Computed values

Within PBEsol, PtSeTe (space group P3m1) is found to have an electronic density of states near the Fermi level (within about 0.2 eV) of 0.334 states/eV per atom and a mean magnitude of the group velocity on the Fermi surface of 5.462 10⁵ m/s.